clean (100) surface of copper, surface Cu atom (bonded to 8 Cu, and to 2 C of the adsorbate; 0.1 Å above the adsorbate-free surface's top heavy atom; one of 2 alike) beside reacted MgCp2 (split into C5H5Mg (on Cu) and C5H5 (on Cu)), coverage 0.99 per nm²; r²SCAN on r²SCAN+rVV10 geometries (remark: other products may be lower); Bader charge of Cu (ground state): 0.14 e; Bader charge of Cu (with the core hole, counting its charge): 0.62 e